DFT results

the gas-phase reaction AlH2(CF3) → AlH2 + CF3 was studied in PBE0-D3(BJ), where its length of the Al-C bond to the dissociating ligand before dissociation equals 2.030 Å, its sum of Wiberg-Mayer bond orders to the leaving ligand equals 0.74, its relaxed force constant of the bond that breaks equals 197 N/m, its Q_Bader(L), L = leaving ligand, reactant geometry equals -0.81 e and its electronic dissociation energy to frozen fragments equals 346 kJ/mol.

Within transition-state theory on r2SCAN+rVV10, bis(tert-butylimido)bis(dimethylamido)molybdenum adsorbed on a full inhibitor layer of pyridine (bound by pyridine → C5H4N* + ½ H2; 4.6 per nm²), less one molecule per cell, on Mo (110), bare (in-plane cell area 1.54 nm², pressure of the gas 10 Pa) (remark: not checked against measurements; its electronic state is in doubt; with estimated vibrations) is found to have a log10(θ) at adsorption-desorption equilibrium for the intact molecule, 250 °C, reactions ignored of -8.4.